La₂Ni₂SnSiN₂ [P2₁/m] (superlattice with a 2 + 2 repeat) was studied in r2SCAN+rVV10, where its volume equals 16.6 Å^3/atom.
Ti₂CdAu [P2₁/m] (superlattice with a 2 + 2 repeat) was studied in DFT-PBEsol (remark: doubtful: the average over energy may be far from the value at the Fermi level itself, and can even change the other way), where its density of states N(E) averaged over approximately EF ± 0.4 eV equals 0.814 states/eV per atom.
Within DFT-HSE06, TaTeSe₃ [Ama2] is found to have a calculated bandgap of 0.00 eV.
La2S3 [P21/m] was studied in QSGW, where its calculated bandgap equals 2.22 eV. Experiment gives La2S3 (phase not stated) a band gap of 2.8 eV.
Within DFT-PBEsol, Rb₂SrCaAsP [Pm] (superlattice with a 2 + 2 repeat) is found to have a volume of 35.2 Å^3/atom.
NiRuAl₃ [Cmme] (superlattice with a 2 + 2 repeat) was studied in DFT-PBEsol, where its formation energy equals -0.60 eV per atom.
Within MACE-MPA-0 (machine-learned potential), Ta₃Rh [Pm3̄n] is found to have a volume of 16.9 Å^3/atom.
Fe₃Pt₄Ni [I4/mmm] was studied in DFT-PBEsol, where its net spin moment equals 1.36 Bohr magnetons per atom.
Within PET-OMAD-S (machine-learned potential), Rb₂InGaAs₂H₂ [P3m1] (superlattice with a 1 + 1 repeat) is found to have a GH of 17.81 GPa, a Young's modulus E in the Hill approximation of 44.45 GPa, a maximum zone-centre vibrational frequency of the computational cell of 1584 1/cm, a VRH Poisson's ratio of 0.248, a polycrystalline longitudinal sound velocity of 3.491 km s⁻¹ and a shear sound speed (polycrystalline) of 2.022 km s⁻¹.
A sheet of LuOBr (two layers, parallel, Br over Lu) was studied in HSE06+D3, where its calculated minimum vertical band gap equals 5.226 eV and its binding energy per unit area between the two layers equals 0.181 J/m2.
A freestanding sheet of In₂O (double layer, interlayer rotation 180°, In–In eclipsed across the interface) was studied in DFT-HSE06 (remark: doubtful: this k-mesh is coarse for a metal), where its electron work function equals 4.22 eV.
NbCoSi [F4̄3m] was studied in DFT-HSE06, where its formation energy equals -0.56 eV per atom.
Within DFT-PBEsol, V₃Mo₃Sn₂ [R3̄] (superlattice with a 2 + 2 repeat) is found to have an elastic-constant Debye temperature TD of 438.9 K.
LaZrScSi [C2/m] (2 + 2 superlattice) was studied in DFT-r2SCAN, where its density of states N(E) averaged over approximately EF ± 0.4 eV equals 1.155 states/eV per atom.
Mg₂LiY [P4/mmm] (superlattice with a 3 + 3 repeat) was studied in DFT-PBEsol, where its density of states N(E) averaged over approximately EF ± 0.4 eV equals 0.750 states/eV per atom.
Within DFT-PBEsol, NbW₂Al [P4/mmm] is found to have a density of states N(E) averaged over approximately EF ± 0.4 eV of 0.749 states/eV per atom, a GH of 76.27 GPa, a Young's modulus E in the Hill approximation of 205.7 GPa, a C11 of 357.3 GPa, a C12 of 129.1 GPa and a C13 of 204.2 GPa.